First-principles data

Within HSE06 on r2SCAN+rVV10 geometries, H⁺ attached to O at the 180° (100) DW in polar o-phase ZrO2 (Pca2_1) (tetragonal mode in phase across the wall, in-register polar layers, +1 charge state, defect position (0.25, 0.75, 0.25) in nonpolar parent cell units, O site of coordination number 3, one defect every 51 Å² of wall) (remark: not checked against measurements; the fixed cell favours places midway through a step; uncorrected for its images' field, which can attract the wall) is found to have a defect–domain-wall binding energy (positive = attractive) of -0.007 eV.
Within HSE06 on r2SCAN+rVV10 geometries, Y in place of Hf paired with a vacancy of O at the 180° domain wall on (010) in polar orthorhombic (Pca21) Hf0.5Zr0.5O2 (with the tetragonal pattern reversed and the polar layers in register, which is locally Pbca, cations ordered in planes that alternate along c, charge +1, defect at (0, 0, 0) and (0.25, -0.25, -0.25) of the non-polar parent's cell, 3-fold O site, one defect per 53 Å² of wall) (remark: not checked against measurements; the defect partly reverses its neighbours; the defect changes its form as the wall passes; a layer can be half reversed, so the wall's places are only nominal; the defect's form is only metastable; uncorrected for its images' field, which can attract the wall) is found to have a defect–domain-wall binding energy (positive = attractive) of -0.059 eV.
V_O at the 180° (100) domain wall in orthorhombic Pca2_1 Hf0.5Zr0.5O2 (with the tetragonal pattern reversed and the polar layers in register, cations ordered in planes that alternate along c, charge 0, defect at (0.25, 0.75, 0.25) of the non-polar parent's cell, 3-fold O site, one defect per 51 Å² of wall) was studied in r2SCAN on r2SCAN+rVV10 geometries (remark: not checked against measurements; the two domains differ here, though by symmetry they shouldn't; the wall doesn't stay at some places; the wall slides freely from some places), where its defect–domain-wall binding energy (positive = attractive) equals 0.291 eV.
lanthanum substituted on the hafnium site at the 180° domain wall on (100) in ferroelectric Pca2_1 Hf0.5Zr0.5O2 (tetragonal motif maintained, polar layers lined up, layer-by-layer cation alternation along the c axis, -1 charge state, defect at x = 0, y = 0, z = 0 of the nonpolar parent cell, 1 defect per 51 Å² of domain wall) was studied in HSE06 on r2SCAN+rVV10 geometries (remark: not checked against measurements; the fixed cell favours places midway through a step; uncorrected for its images' field, which can attract the wall), where its defect–domain-wall binding energy (positive = attractive) equals 0.076 eV.
a proton bound to O at the head-to-tail 90° domain wall on (011) in polar orthorhombic (Pca21) HfO2 (a twin that exchanges b and c, by the operation (a,c,b), charge +1, defect at (0.25, 0.75, 0.75) of the non-polar parent's cell, 3-fold O site, one defect per 74 Å² of wall) was studied in r2SCAN+rVV10 (remark: not checked against measurements; the periodic cell distorts the wall's potential step; the wall slides freely from some places; the wall is held partway through a step, so it depends on the defects' spacing; uncorrected for its images' field, which can attract the wall), where its defect–domain-wall binding energy (positive = attractive) equals 0.294 eV.
Nb in place of Ti at the head-to-tail 90° domain wall on (101) in tetragonal PbTiO3 (charge +1, defect at (0.5, 0.5, 0.5) of the non-polar parent's cell, one defect per 89 Å² of wall) was studied in PBEsol on r2SCAN+rVV10 geometries (remark: not checked against measurements; the periodic cell distorts the wall's potential step; uncorrected for its images' field, which can attract the wall), where its defect–domain-wall binding energy (positive = attractive) equals 0.063 eV and its absolute energy difference between the two domains equals 0.003 eV.
Within HSE06 on r2SCAN+rVV10 geometries, aluminum substituted on the hafnium site at the 180° domain wall on (110) in ferroelectric Pca2_1 HfO2 (with the tetragonal pattern reversed and the polar layers in register, charge -1, defect at (0, 0, 0) of the non-polar parent's cell, one defect per 73 Å² of wall) (remark: not checked against measurements; uncorrected for its images' field, which can attract the wall) is found to have a defect–domain-wall binding energy (positive = attractive) of 0.121 eV and an absolute energy difference between the two domains of 0.000 eV.
Within r2SCAN on r2SCAN+rVV10 geometries, Mg substituting for Al paired with O substituting for N at the 180° domain wall on (11-20) in wurtzite AlN (armchair inversion DW, two-site defect carrying charge 0 at (0.333, 0.667, 0) and (-0.333, 0.333, 0) in the high-symmetry nonpolar cell, 1 per 107 Å² of DW) (remark: not checked against measurements) is found to have a defect–domain-wall binding energy (positive = attractive) of 0.092 eV and an absolute energy difference between the two domains of 0.000 eV.
V_O at a (100) 180° domain wall in tetragonal PbTiO3 (a, b lattice-matched to SrTiO3, defect charge +2 e, position (0, 0.5, 0.5) in fractions of the non-polar parent unit cell, 1 defect/65 Å² of domain wall) was studied in HSE06 on r2SCAN+rVV10 geometries (remark: not checked against measurements; uncorrected for its images' field, which can attract the wall), where its defect–domain-wall binding energy (positive = attractive) equals 0.341 eV and its absolute energy difference between the two domains equals 0.002 eV.
Within r2SCAN on r2SCAN+rVV10 geometries, a proton bound to O at the 180° domain wall on (010) in polar orthorhombic (Pca21) Hf0.5Zr0.5O2 (with the tetragonal pattern reversed and the polar layers in register, which is locally Pbca, cations ordered in planes that alternate along c, charge +1, defect at (0.25, 0.75, 0.25) of the non-polar parent's cell, 3-fold O site, one defect per 53 Å² of wall) (remark: not checked against measurements; uncorrected for its images' field, which can attract the wall) is found to have a defect–domain-wall binding energy (positive = attractive) of 0.019 eV and an absolute energy difference between the two domains of 0.001 eV.
an Al_Hf–V_O pair at the 180° domain wall lying in the (010) plane of the polar o-phase (Pca2₁) of Hf0.5Zr0.5O2 (with the tetragonal pattern reversed and the polar layers in register, which is locally Pbca, cations ordered in planes that alternate along c, charge +1, defect at (0, 0, 0) and (0.25, -0.25, -0.25) of the non-polar parent's cell, 3-fold O site, one defect per 53 Å² of wall) was studied in LDA on r2SCAN+rVV10 geometries (remark: not checked against measurements; uncorrected for its images' field, which can attract the wall), where its defect–domain-wall binding energy (positive = attractive) equals -0.005 eV and its absolute energy difference between the two domains equals 0.762 eV.
Fe in place of Ga at the 180° domain wall on (10-10) in wurtzite GaN (the zigzag inversion boundary IDB*, charge 0, one defect per 99 Å² of wall) was studied in r2SCAN+rVV10 (remark: not checked against measurements), where its defect–domain-wall binding energy (positive = attractive) equals 0.073 eV and its absolute energy difference between the two domains equals 0.000 eV.
an Gd_Hf–V_O pair at the 180° domain wall lying in the (010) plane of the polar o-phase (Pca2₁) of HfO2 (Pbca-type wall reversing the tetragonal pattern but keeping polar-layer registry, q = +1 complex involving a 3-coordinate O site, at (0, 0, 0) and (0.25, -0.25, -0.25) in the paraelectric parent cell, one per 53 Å² of wall) was studied in r2SCAN+rVV10 (remark: not checked against measurements; the defect partly reverses its neighbours; the defect changes its form as the wall passes; a layer can be half reversed, so the wall's places are only nominal; the defect's form is only metastable; uncorrected for its images' field, which can attract the wall), where its defect–domain-wall binding energy (positive = attractive) equals -0.059 eV.
Within r2SCAN+rVV10, paired Sc_Al substituents at the 180° DW on (21-30) in wz-AlN (IDB*-type boundary kinked every 2½ cells, advancing by displacement of its kinks, defect in the 0 charge state occupying (0.333, 0.667, 0) and (-0.333, 0.333, -0.5) of the non-polar parent structure's cell, 82 Å² of wall per defect) (remark: not checked against measurements) is found to have a defect–domain-wall binding energy (positive = attractive) of 0.125 eV and an absolute energy difference between the two domains of 0.000 eV.
substitutional Ga on the Al site at the 180° domain wall lying in the (10-10) plane of wurtzite AlN (zigzag IDB*, defect charge 0 e, 1 defect/93 Å² of domain wall) was studied in PBEsol on r2SCAN+rVV10 geometries (remark: not checked against measurements), where its defect–domain-wall binding energy (positive = attractive) equals 0.001 eV and its absolute energy difference between the two domains equals 0.000 eV.
Within LDA on r2SCAN+rVV10 geometries, a proton bound to O at the 180° domain wall on (11-20) in R3c LiTaO3 (Y-type wall, q = +1, defect at (0.25, 0.625, 0.875) in the rhombohedral cell of the paraelectric parent, 81 Å² of wall per defect) (remark: not checked against measurements; a deeper place may be missing; uncorrected for its images' field, which can attract the wall) is found to have a defect–domain-wall binding energy (positive = attractive) of 0.112 eV.
H⁺ bonded to N at the 180° (21-30) domain wall in wurtzite AlN (IDB*, kink density 1 per 2.5 cells, wall displacement via kink migration, charge +1, wall coverage one defect per 82 Å²) was studied in HSE06 on r2SCAN+rVV10 geometries (remark: not checked against measurements; the defect partly reverses its neighbours; uncorrected for its images' field, which can attract the wall), where its defect–domain-wall binding energy (positive = attractive) equals 0.537 eV and its absolute energy difference between the two domains equals 0.000 eV.
lanthanum substituted on the hafnium site at the 180° domain wall on (010) in ferroelectric Pca2_1 HfO2 (tetragonal order reversed and polar layers in registry across the DW (local Pbca structure), defect charge -1, site (0, 0, 0) of the nonpolar reference cell, 1 defect/53 Å² of DW) was studied in r2SCAN on r2SCAN+rVV10 geometries (remark: not checked against measurements; uncorrected for its images' field, which can attract the wall), where its defect–domain-wall binding energy (positive = attractive) equals 0.082 eV and its absolute energy difference between the two domains equals 0.001 eV.
an Sc_Hf–V_O pair at the 180° domain wall lying in the (010) plane of the polar o-phase (Pca2₁) of Hf0.5Zr0.5O2 (with the tetragonal pattern reversed and the polar layers in register, which is locally Pbca, cations ordered in planes that alternate along c, charge +1, defect at (0, 0, 0) and (0.25, -0.25, 0.25) of the non-polar parent's cell, 3-fold O site, one defect per 53 Å² of wall) was studied in LDA on r2SCAN+rVV10 geometries (remark: not checked against measurements; uncorrected for its images' field, which can attract the wall), where its defect–domain-wall binding energy (positive = attractive) equals 0.003 eV and its absolute energy difference between the two domains equals 0.001 eV.
Within HSE06 on r2SCAN+rVV10 geometries, Mn substituting for Ti at the 180° domain wall on (100) in tetragonal PbTiO3 (a, b lattice-matched to SrTiO3, defect charge 0 e, position (0.5, 0.5, 0.5) in fractions of the non-polar parent unit cell, 1 defect/65 Å² of domain wall) (remark: not checked against measurements) is found to have a defect–domain-wall binding energy (positive = attractive) of 0.117 eV and an absolute energy difference between the two domains of 0.001 eV.
Sc substituting for Al paired with O substituting for N at the 180° domain wall on (21-30) in wurtzite AlN (IDB*-type boundary kinked every 2½ cells, advancing by displacement of its kinks, defect in the +1 charge state occupying (0.333, 0.667, 0) and (0.667, 0.333, 0) of the non-polar parent structure's cell, 82 Å² of wall per defect) was studied in HSE06 on r2SCAN+rVV10 geometries (remark: not checked against measurements; uncorrected for its images' field, which can attract the wall), where its defect–domain-wall binding energy (positive = attractive) equals 0.232 eV and its absolute energy difference between the two domains equals 0.000 eV.
Within r2SCAN+rVV10, La in place of Zr at the 180° domain wall on (100) in polar orthorhombic (Pca21) ZrO2 (with the tetragonal pattern reversed and the polar layers in register, charge -1, defect at (0, 0, 0) of the non-polar parent's cell, one defect per 51 Å² of wall) (remark: not checked against measurements; uncorrected for its images' field, which can attract the wall) is found to have a defect–domain-wall binding energy (positive = attractive) of 0.368 eV and an absolute energy difference between the two domains of 0.001 eV.
substitutional Ta on the Al site at the 180° domain wall lying in the (11-20) plane of wurtzite AlN (wall: armchair IDB, defect charge: +2, wall area per defect: 107 Å²) was studied in HSE06 on r2SCAN+rVV10 geometries (remark: not checked against measurements; uncorrected for its images' field, which can attract the wall), where its defect–domain-wall binding energy (positive = attractive) equals 0.028 eV and its absolute energy difference between the two domains equals 0.000 eV.
substitutional Zn on the Al site at the 180° domain wall lying in the (21-30) plane of wurtzite AlN (IDB*, kink density 1 per 2.5 cells, wall displacement via kink migration, charge -1, wall coverage one defect per 82 Å²) was studied in PBEsol on r2SCAN+rVV10 geometries (remark: not checked against measurements; uncorrected for its images' field, which can attract the wall), where its defect–domain-wall binding energy (positive = attractive) equals 0.043 eV and its absolute energy difference between the two domains equals 0.000 eV.
an interstitial Li at the 180° domain wall on (010) in polar orthorhombic (Pca21) Hf0.5Zr0.5O2 (sign change of the tetragonal order parameter at a locally Pbca wall, polar sheets in register, layer-by-layer cation order along c, charge +1 defect at (x, y, z) = (0, 0, 0.5) of the nonpolar parent cell, one every 53 Å² of wall) was studied in PBEsol on r2SCAN+rVV10 geometries (remark: not checked against measurements; uncorrected for its images' field, which can attract the wall), where its defect–domain-wall binding energy (positive = attractive) equals -0.002 eV and its absolute energy difference between the two domains equals 0.000 eV.
Within HSE06 on r2SCAN+rVV10 geometries, Ce in place of Hf at the 180° domain wall on (100) in polar orthorhombic (Pca21) Hf0.5Zr0.5O2 (with the tetragonal pattern reversed and the polar layers in register, cations ordered in planes that alternate along c, charge 0, defect at (0, 0, 0) of the non-polar parent's cell, one defect per 51 Å² of wall) (remark: not checked against measurements; the wall slides freely from some places) is found to have a defect–domain-wall binding energy (positive = attractive) of 0.245 eV.
Within HSE06 on r2SCAN+rVV10 geometries, Fe substituting for Ti at the 180° domain wall on (100) in tetragonal PbTiO3 (a, b lattice-matched to SrTiO3, defect charge -1 e, position (0.5, 0.5, 0.5) in fractions of the non-polar parent unit cell, 1 defect/65 Å² of domain wall) (remark: not checked against measurements; uncorrected for its images' field, which can attract the wall) is found to have a defect–domain-wall binding energy (positive = attractive) of 0.077 eV and an absolute energy difference between the two domains of 0.001 eV.
samarium substituted on the hafnium site at the 180° domain wall on (010) in ferroelectric Pca2_1 Hf0.5Zr0.5O2 (sign change of the tetragonal order parameter at a locally Pbca wall, polar sheets in register, layer-by-layer cation order along c, charge -1 defect at (x, y, z) = (0, 0, 0) of the nonpolar parent cell, one every 53 Å² of wall) was studied in HSE06 on r2SCAN+rVV10 geometries (remark: not checked against measurements; uncorrected for its images' field, which can attract the wall), where its defect–domain-wall binding energy (positive = attractive) equals 0.063 eV and its absolute energy difference between the two domains equals 0.000 eV.
C in place of N at the 180° domain wall on (21-30) in wurtzite AlN (an IDB* with a kink every 2½ cells, whose step moves those kinks, charge -1, one defect per 123 Å² of wall) was studied in r2SCAN on r2SCAN+rVV10 geometries (remark: not checked against measurements; uncorrected for its images' field, which can attract the wall), where its defect–domain-wall binding energy (positive = attractive) equals 0.015 eV and its absolute energy difference between the two domains equals 0.000 eV.
Within HSE06 on r2SCAN+rVV10 geometries, a substitutional Mg–Hf pair on Al sites at the 180° (21-30) domain wall of wurtzite AlN (IDB*-type boundary kinked every 2½ cells, advancing by displacement of its kinks, defect in the 0 charge state occupying (0.333, 0.667, 0) and (-0.667, -0.333, 0) of the non-polar parent structure's cell, 82 Å² of wall per defect) (remark: not checked against measurements) is found to have a defect–domain-wall binding energy (positive = attractive) of 0.049 eV and an absolute energy difference between the two domains of 0.000 eV.
a vacancy of Ba paired with a vacancy of O at the 180° domain wall on (100) in tetragonal BaTiO3 (with a and b clamped to SrTiO3, charge 0, defect at (0, 0, 0) and (-0.5, -0.5, 0) of the non-polar parent's cell, one defect per 65 Å² of wall) was studied in HSE06 on r2SCAN+rVV10 geometries (remark: not checked against measurements; the defect partly reverses its neighbours), where its defect–domain-wall binding energy (positive = attractive) equals 0.059 eV and its absolute energy difference between the two domains equals 0.000 eV.
B in place of Al at the 180° domain wall on (10-10) in wurtzite AlN (the zigzag inversion boundary IDB*, at -2% biaxial strain across the polar axis, charge 0, one defect per 92 Å² of wall) was studied in LDA on r2SCAN+rVV10 geometries (remark: not checked against measurements), where its defect–domain-wall binding energy (positive = attractive) equals 0.215 eV and its absolute energy difference between the two domains equals 0.000 eV.